DFT results

- trimethylsilylated α-cristobalite SiO2(101) (2.4 OSiMe3/nm², 2.4 OH/nm²), C atom (bonded to 3 H and Al; one of 3 alike) of intact adsorbed AlMe3, coverage 0.61 × 10¹⁴ cm⁻²: r2SCAN ΔSCF on r2SCAN+rVV10 geometries (remark: its lab check passed, but had no case like this; one of several forms of this termination) C 1s core ionization energy (relative to the vacuum level of the surface with no adsorbate, calibrated using one experimental peak) 287.68 eV
- adsorbate-free Ru (0001) facet, C atom (bonded to H, O and C, and to 2 Ru of the surface) of intact adsorbed MeCHO, coverage 0.99 × 10¹⁴ cm⁻²: PBEsol ΔSCF on r2SCAN+rVV10 geometries (remark: at best metastable, as a reacted form is lower) Fermi-referenced C 1s XPS binding energy calibrated to a single measured peak 285.75 eV
- hydroxyl-covered monoclinic HfO2(-111) with OH densities of 2.3 nm⁻² (terminal) and 2.3 nm⁻² (bridging), C atom (in C4H10O3P; bonded to 2 H and 2 C; one of 2 alike) of reacted BuPO3H2 (split into C4H10O3P (on Hf) and H (on O)), coverage 0.76 × 10¹⁴ cm⁻²: HSE06 ΔSCF on r2SCAN+rVV10 geometries (remark: its lab check passed, but had no case like this; other products may be lower) C 1s core ionization energy (relative to the vacuum level of the surface with no adsorbate, calibrated using one experimental peak) 290.52 eV
- bare W(110), C atom (in CH3; bonded to 3 H, and to 3 W of the surface; one of 2 alike) of reacted GaMe3 (split into CH3Ga (on W) and 2 × CH3 (on W)), coverage 0.88 per nm²: PBEsol ΔSCF on r2SCAN+rVV10 geometries (remark: its lab check passed, but had no case like this; other products may be lower) Fermi-referenced C 1s XPS binding energy calibrated to a single measured peak 284.49 eV